CaLa2CBi (space group P4/mmm)
functional: r2SCAN
density of states within about 0.4 eV of the Fermi level: 0.489 states/eV per atom

TiRu₂IrCo₄ (space group C2/m), Co-site Zn (Zn_Co) (site 1 of 3), 1-in-16 replacement
functional: r2SCAN
remark: doubtful: the cells may be in different spin or electronic states, so their differences needn't come from the stated change
density of states within about 0.4 eV of the Fermi level: 0.938 states/eV per atom
net spin moment of the cell: 27.7 μB

Ag₃Al₅ (space group P4mm), Al-site Ge (Ge_Al) (site 5 of 5), 1-in-20 replacement
functional: PBEsol
density of states within about 0.4 eV of the Fermi level: 0.337 states/eV per atom

ZrCuSiP (space group P4/nmm), neutral vacancy on the Zr sublattice (V_Zr), 32-atom supercell
functional: r2SCAN
density of states within about 0.4 eV of the Fermi level: 0.263 states/eV per atom